Calculated properties

Compound	Space group	Method	Remark	Pugh ratio (K/G)	Longitudinal sound velocity [km/s]	Transverse acoustic velocity [km/s]	Mean sound speed [km/s]	Debye temperature θD [K]	Theoretical minimum κL [W/mK]
ScZr2Rh3	P4/mmm	r²SCAN	metallic, and in good metals electrons carry most of the heat	6.05	4.78	1.76	2.00	230	0.69